r²SCAN+rVV10 predicts that hexagonal BN (boron nitride) in P63/mmc (hexagonal layered structure stretched along [2-1-10], all other stress components relaxed) (remark: not checked against measurements; in r2SCAN+rVV10 an instability sets in before the peak) has an engineering strain at the peak of the tensile stress–strain curve of 37.5 %. optB88-vdW gives hexagonal WS2 (tungsten disulfide) in P63/mmc (2H, uniaxial tensile stress along [2-1-10]) (remark: not checked against measurements; the structure may change to another form before the highest stress) an engineering strain at the peak of the tensile stress–strain curve of 22.5 %. RPBE predicts that hexagonal SiC (silicon carbide) in P63mc (6H, uniaxial tensile stress along [2-1-10]) (remark: not checked against measurements) has an engineering strain at the peak of the tensile stress–strain curve of 27.5 %.